Simulation summary

According to r2SCAN+rVV10, the reaction O-H* + Ti(NMe2)4 → O-Ti(NMe2)3* + HNMe2 (first ligand exchange) on Ge(100)-(2×1), with one OH and one H on each dimer, and every OH on the same side of the row (1.28 nm² cell) has a d_Ti-O (new bond, final state) of 1.82 Å.

According to r2SCAN+rVV10, the reaction O-H* + TiCl4 → O-TiCl3* + HCl (first ligand exchange) on Si0.5Ge0.5(100) with OH on the Si end and H on the Ge end of every dimer, alternating sides along the dimer row (1.22 nm² cell) (remark: one random arrangement of the alloy) has a d_Ti-O (new bond, final state) of 1.75 Å.